When tetragonal U4Te3O4 (I4/mmm, #139) (uniaxial strain ∥ [001]: +4.5%) is calculated with PBEsol+SOC (remark: doubtful), the density of states within about 0.4 eV of the Fermi energy is 1.764 states/eV per atom. When monoclinic ZrW2MoSe3S5 (Pm, #6) (uniaxial strain ∥ [100]: -0.5%) is calculated with optB88-vdW, the density of states within about 0.4 eV of the Fermi energy is 0.300 states/eV per atom. We ran AM05 on orthorhombic Ta6CrOsRu4 (Immm, #71) and found that its density of states within about 0.4 eV of the Fermi energy is 0.882 states/eV per atom. We ran HLE17 on 4Hc-TaSe2 and found that its density of states within about 0.4 eV of the Fermi energy is 0.709 states/eV per atom.